Calculated properties

Compound, Case, Functional, Remark, Mean energy of the second-lowest minority-spin W d level in the conduction band (above the valence band edge) [eV], Bottom of the second-lowest minority-spin W d level in the conduction band (above the valence band edge) [eV], Top of the second-lowest minority-spin W d level in the conduction band (above the valence band edge) [eV], Filling of the second-lowest minority-spin W d level in the conduction band [%], Share on W of the second-lowest minority-spin W d level in the conduction band [%]
SnO2 (P42/mnm) with W on 2.08% of the Sn sites (5.7×10²⁰ cm⁻³), "periodic array of neutral dopants, at the undoped r2SCAN lattice, no spin-orbit coupling", TASK on r2SCAN geometries, "not checked against measurements; dopant states pin the Fermi level, so the carrier count is an estimate", 4.64, 4.62, 4.67, 0.0, 75